At the r²SCAN with HSE06 band edges level, the Ca vacancy in orthorhombic CaB4S7 (Pmn2_1) shows a zero phonon line (electron capture at charge -1) of 2.65 eV, a relaxation energy (electron capture at charge -1) of 0.32 eV, a mean phonon energy (electron capture at charge -1) of 57 meV, a lower bound on the Huang Rhys factor (electron capture at charge -1) of 5.6, a classical barrier to nonradiative capture (electron capture at charge -1) of 4.27 eV and an emission peak if radiative (electron capture at charge -1) of 2.33 eV.

According to r²SCAN with HSE06 band edges, O vacancy in LiInMo3O8 (P3m1) (site 3d at 0.16 0.84 0.78) has a zero phonon line (electron capture at charge +1) of 1.62 eV, a relaxation energy (electron capture at charge +1) of 0.81 eV, a mean phonon energy (electron capture at charge +1) of 37 meV, a lower bound on the Huang Rhys factor (electron capture at charge +1) of 21.6, a classical barrier to nonradiative capture (electron capture at charge +1) of 0.20 eV and an emission peak if radiative (electron capture at charge +1) of 0.81 eV.

At the r²SCAN+rVV10 with HSE06 band edges level, a Ni atom occupying a Rh lattice site in trigonal RhSF (P3m1) (remark: further charges may be stable) shows a zero phonon line (hole capture at charge -1) of 1.24 eV, a relaxation energy (hole capture at charge -1) of 0.27 eV, a mean phonon energy (hole capture at charge -1) of 28 meV, a lower bound on the Huang Rhys factor (hole capture at charge -1) of 9.5, a classical barrier to nonradiative capture (hole capture at charge -1) of 0.87 eV and an emission peak if radiative (hole capture at charge -1) of 0.97 eV.

At the r²SCAN with HSE06 band edges level, a native S interstitial in tetragonal ordered Hg0.5Zn0.5S (P-4m2) shows a zero phonon line (electron capture at charge +1) of 0.84 eV, a relaxation energy (electron capture at charge +1) of 0.45 eV, a mean phonon energy (electron capture at charge +1) of 42 meV and a classical barrier to nonradiative capture (electron capture at charge +1) of 0.08 eV.